Ga₂TeSe, neutral V_Ga center (site 2 of 6) in a sheet, 36-atom supercell, referenced to the pure elements by PET-MAD-S 1.6 (machine-learned potential) -> formation energy 1.6 eV
BaPd₂As₂ in P2/m, no. 10, neutral V_Pd center, 30-atom supercell, referenced to the pure elements by PET-OMat-S (machine-learned potential) (remark: doubtful: it relaxed to a cell whose proportions differ from the given one's by over 8%) -> formation energy 1.0 eV